formula & symmetry & case & theory & remark & result \\
\hline
hexagonal AgGa2PdTi2 & #187 & - & GGA-PBEsol & without LO-TO splitting & ω_max(Γ) 276 cm-1 \\
tetragonal AgCuHgS4Sn & #82 & - & vdW-DF3-opt1 & - & heat of formation -0.34 eV/atom \\
orthorhombic NiOZr3 & #63 & +0.75% isotropic strain within the (010) plane & r²SCAN & - & volume per atom 16.2 Å³ per atom \\
trigonal GaN2Y & #156 & - & AM05 & - & computed lowest direct bandgap 1.125 eV \\